Computed values

| Crystal | Symmetry | System | Functional | Remark | Result | expt. |
|---|---|---|---|---|---|---|
| 21R-SiC | R3m | - | DFT-r2SCAN | - | ε(0) 9.9 | SiC (4H, P63mc): static permittivity = 10.2 |
| LiZn2InSe4 | I-42m | - | MACE-MPA-0 (machine-learned potential) | - | incompressibility 43 GPa | - |
| monoclinic BiSbGeO5 | Cm, no. 8 | +0.8% axial strain in the [001] direction | DFT-PBEsol | - | ε(0) 36.3 | - |
| monoclinic CdMgZnTe3 | Cc, no. 9 | - | PBEsol+D3 | - | theoretical bandgap 1.54 eV | - |
| tetragonal AuAg4 | I4/m, no. 87 | P = 2.5 GPa | mBEEF | - | atomic volume 16.9 A^3/atom | - |
| trigonal KMgBiBr6 | P312, no. 149 | - | DFT (LDA) | without LO-TO splitting | ω_max(Γ) 250 cm⁻¹ | - |
| cubic V6PtIn | Pm-3, no. 200 | - | DFT (LDA) | - | atomic volume 13.6 A^3/atom | - |
| rhombohedral ScInN2 | R-3m, no. 166 | - | DFT (LDA) | - | effective mass of electrons 0.70 m0 | - |
| orthorhombic Ca3MgC8 | Immm, no. 71 | - | DFT-HSE06 | doubtful: it includes the strain energy of another functional's geometry | mixing energy relative to MgC2 and CaC2 in the P42/mnm structure 34.13 meV/atom | - |
| RbKMgCl4 | I4mm | - | DFT-r2SCAN | without LO-TO splitting | ω_max(Γ) 291 cm⁻¹ | - |
| trigonal Cs4Sn3PbSb4 | P3m1, no. 156 | - | DFT-r2SCAN | - | frequency of the lowest Γ-point optical mode (negative values denote imaginary frequencies) 32.61 cm⁻¹ | - |
| La4TeSe3Cl4 | Fmm2 | - | DFT-r2SCAN | - | effective mass of electrons 1.59 m0 | - |
| hexagonal BaNi3Ga2 | P6/mmm, no. 191 | - | AM05 | - | ΔHf -0.29 eV atom⁻¹ | - |
| tetragonal BaScAl | I4/mmm, no. 139 | - | DFT-r2SCAN | - | frequency of the lowest Γ-point optical mode (negative values denote imaginary frequencies) 71.59 cm⁻¹ | - |
| tetragonal Al2BP2As | I-4m2, no. 119 | +2% axial strain in the [100] direction | DFT-PBEsol | - | energy relative to the unstrained structure 3.166 meV/atom; uniaxial stress σ (positive in tension) 2.804 GPa | - |
| cubic Re2CoGa | F-43m, no. 216 | - | PBEsol+SOC | - | net magnetic moment μ 0.43 μ_B/atom | - |